First-principles data

Calculations on the (110) surface of CsCl-type RbBr in Pm-3m (8.6 Å film) with PBE yield an ionization energy of 4.9 eV.

With PBEsol, we obtain for Sn substituting for Si in orthorhombic Ba2SiO4 in Pnma (1 in 4) a substitution energy of 5.7 eV.

With PBEsol, we obtain for La₂NbCrGe₆ in P-3m1, trigonal a formation energy of -0.6 eV/atom.

Calculations on HfZrS4 in P-3m1 with PBE+D3(BJ) yield a lattice constant a of 3.615 Å and a lattice constant c of 22.95 Å.

With MACE-MPA-0 (machine-learned potential), we obtain for a (1 1 1) slab of cuprite (cuprous oxide) (12.1 Å slab) a surface energy of 0.8 J/m2.

Calculations on Si-site Al (Al_Si) in CoNi₃Si₈ in Pm-3m, cubic (x_Al = 6.25%) with PBE yield a density of states within about 0.4 eV of the Fermi level of 0.183 states/eV per atom.

Calculations on cubic titanium hydride with PBE yield a density of states within about 0.2 eV of the Fermi level of 0.584 states/eV per atom and a mean Fermi velocity of 1.896 10⁵ m/s.

Calculations on a sheet of GeSb2Se2Te2 in R3m (1 layer) with r²SCAN+SOC (remark: doubtful: the gap is so narrow that the bands may be crossed or inverted) yield a calculated smallest direct gap of 0.173 eV.

Calculations on an isolated sheet of ordered W₀.₅Mo₀.₅Se₂ in C2/m, monoclinic (1 ML) with LDA yield an electron affinity of 3.9 eV.

Calculations on an isolated sheet of ordered In₀.₅Ga₀.₅Se₀.₅Te₀.₅ in Cm, monoclinic (1 ML) with HSE06@PBE yield a calculated smallest direct gap of 2.171 eV.

Calculations on ordered Ge₀.₂Si₀.₈ in C2/m, monoclinic with PBE yield a lattice constant a of 12.96 Å, a lattice constant b of 3.915 Å and a lattice constant c of 9.567 Å.

With r2SCAN, we obtain for K₂WBr₅Cl in I4mm, tetragonal a volume of 30 Å³/atom.